AlN(10-10), with one OH on each top Al and one H on each top N, after adsorbing 4.3 HF per nm², lateral cell area of 0.93 nm²
functional: HSE06//r²SCAN+rVV10
remark: a rebuilt layer, which a real surface needn't reach; the starting surface has a lower form
change in vacuum level on surface modification, aligned to the potential in the slab interior: -1.26 eV

molybdenite (MoS2) [P63/mmc], substitutional Na on the Mo site (Na_Mo)
functional: DFT-HSE06
remark: a lower state may be missing
zero-phonon line (ZPL) for hole capture at q = -2: 0.89 eV
relaxation energy for hole capture in charge state -2: 0.03 eV
photoluminescence peak energy for radiative recombination of a valence-band hole with the defect in charge state -2: 0.86 eV
full width at half maximum of the emission band at room temperature for hole capture at charge -2: 0.09 eV

Si, complex formed by the vacancy and O at an interstitial site (V_Si–O_i), charge -1, spin 1/2, about C2v symmetry, nucleus: Si with 4 Si at 2.36 to 2.37 Å, 3.97 Å from the atom with the most spin, mean of 2 alike
functional: r²SCAN on HSE06 geometries
remark: rough, as it's sensitive to the k-mesh; the isotropic part lacks core polarization
isotropic HFCC of ²⁹Si: -20.0 MHz
anisotropic part b of the silicon-29 hyperfine interaction (where A∥ = a + 2b): -2.99 MHz

hydroxylated monoclinic ZrO2 (-111) surface with a bridging OH density of 4.5 nm⁻², reaction MoOF4 → MoOF3* + F*, 1.33 nm² periodic slab, gas held at 10 Pa
functional: transition-state theory on HSE06-D3(BJ)//r²SCAN+rVV10
remark: r2SCAN+rVV10 missed its lab check on sticking probabilities; includes a rearrangement of the surface; the product can fall back, so it assumes a further step that takes 1 s; with estimated vibrations
log10 of the site-normalized net reaction rate in s⁻¹ at 150 °C, with competing channels neglected: -15.6
log10 of the site-normalized net reaction rate in s⁻¹ at 250 °C, with competing channels neglected: -12.7
log10 of the site-normalized net reaction rate in s⁻¹ at 350 °C, with competing channels neglected: -10.7
log10 of the site-normalized net reaction rate in s⁻¹ at 450 °C, with competing channels neglected: -9.2

tetragonal (P42/nmc) Hf0.5Zr0.5O2 with Co on 3.12% of the cation sites and compensating vacancies on 1.56% of the O sites, stress-free, one quasi-random Zr16Hf15CoO63 cell
functional: r²SCAN+rVV10
ECN of O: 3.3
average bond length of O: 2.142 Å

Nb7B6C3 [Cmmm], r2SCAN structure, axes a < c < b
functional: r²SCAN+SOC
G/A (ballistic) across (111): 0.336 ×10¹⁵ S/m²

amorphous Al2O3 with 7.2 OH per nm², inhibitor layer of (tert-butyl)(dimethylamino)dimethylsilane (bound by SiMe2(tBu)(NMe2) + H* → SiC6H15* + C2H7N), 1.11 nm² cell, 0.9 molecules per nm²
functional: r²SCAN+rVV10
remark: one patch of a glass that a learned potential made; the slab has a lower form; this layer may not form
projected vdW area of the molecules per unit surface area, overlaps counted once: 0.37
maximum pinhole diameter: 7.0 Å
average height of each molecule's highest atom above the surface: 4.0 Å

Pca2₁ HfO2 with 6.25% Ce on the cation sites, (111) film, +3% biaxial strain, Hf30Ce2O64 SQS cell, homogeneous polarization switching via the tetragonal phase
functional: DFT-r2SCAN
remark: the same calculation in r2SCAN+rVV10 missed its lab check; the tetragonal structure is distorted; real films switch at far lower fields
theoretical intrinsic coercivity from the steepest slope of the polarization-reversal path, forward: 11.0 MV/cm
backward-switching intrinsic Ec, from the steepest gradient of the energy–polarization path: 21.6 MV/cm